DFT (PBEsol) run on ScSbSe3, sheet, +1.6% biaxial strain in its plane finished: CBM effective mass = 0.19 m₀